DFT results

We ran r2SCAN on Nb5Pt4Au (P4/mmm) and found that its states at Fermi level with spin-orbit coupling is 0.58 per eV per atom. We ran r2SCAN on Ti2NbAuN (P4/mmm) and found that its states at Fermi level with spin-orbit coupling is 0.50 per eV per atom. We ran r2SCAN on Sr2CaTaO6 (P21/c) and found that its states at Fermi level with spin-orbit coupling is 0.43 per eV per atom. When Na5HgS3 (C2/c) is calculated with r2SCAN, the states at Fermi level with spin-orbit coupling is 0.05 per eV per atom. We ran r2SCAN on La6Sn3N2 (I4/mmm) and found that its states at Fermi level with spin-orbit coupling is 0.15 per eV per atom. When Sc8CTe3S3 (R-3m) is calculated with r2SCAN, the states at Fermi level with spin-orbit coupling is 0.47 per eV per atom. We ran r2SCAN on ScHfRh4Si2 (Amm2) and found that its states at Fermi level with spin-orbit coupling is 0.39 per eV per atom and its cohesive energy with spin-orbit coupling is 6.07 eV/atom. When MgPt7Si2 (I4/mmm) is calculated with r2SCAN, the states at Fermi level with spin-orbit coupling is 0.46 per eV per atom and the cohesive energy with spin-orbit coupling is 5.40 eV/atom. When Mo6PtGe (Pm-3) is calculated with r2SCAN, the states at Fermi level with spin-orbit coupling is 0.43 per eV per atom. When Cu3Au4Ga (Pmma) is calculated with r2SCAN, the states at Fermi level with spin-orbit coupling is 0.28 per eV per atom. We ran r2SCAN on La3Ir2Sn4 (C2/m) and found that its states at Fermi level with spin-orbit coupling is 0.52 per eV per atom. We ran r2SCAN+rVV10 on MnInSn2Se4 (P2/m) and found that its states at Fermi level with spin-orbit coupling is 0.24 per eV per atom. When Ba4PdSI2 (P2/m) is calculated with r2SCAN+rVV10, the states at Fermi level with spin-orbit coupling is 0.52 per eV per atom. We ran r2SCAN on UNi2SiC (Cmcm) and found that its states at Fermi level with spin-orbit coupling is 0.80 per eV per atom. We ran r2SCAN on SrCrPu2N4 (Cmcm) and found that its states at Fermi level with spin-orbit coupling is 0.48 per eV per atom. When MgAgSb (Pnma) is calculated with r2SCAN, the states at Fermi level with spin-orbit coupling is 0.07 per eV per atom. When Sc2CoPt (P4/mmm) is calculated with r2SCAN, the states at Fermi level with spin-orbit coupling is 0.40 per eV per atom and the cohesive energy with spin-orbit coupling is 5.28 eV/atom. We ran r2SCAN+rVV10 on Hg3GaBr (C2) and found that its states at Fermi level with spin-orbit coupling is 0.21 per eV per atom. We ran r2SCAN on Pt5As (C2/m) and found that its states at Fermi level with spin-orbit coupling is 0.63 per eV per atom. We ran r2SCAN on Ca3Au3Al (C2/m) and found that its states at Fermi level with spin-orbit coupling is 0.55 per eV per atom. We ran r2SCAN on ZrTi2Te (Cmcm) and found that its states at Fermi level with spin-orbit coupling is 0.70 per eV per atom. We ran r2SCAN on La4Ni3Pt (Pmm2) and found that its states at Fermi level with spin-orbit coupling is 0.75 per eV per atom and its cohesive energy with spin-orbit coupling is 4.79 eV/atom. When Ta2Ni5 (Ibam) is calculated with r2SCAN, the states at Fermi level with spin-orbit coupling is 0.91 per eV per atom and the cohesive energy with spin-orbit coupling is 5.66 eV/atom. We ran r2SCAN on Sc4CTe2S (P2/m) and found that its states at Fermi level with spin-orbit coupling is 0.39 per eV per atom.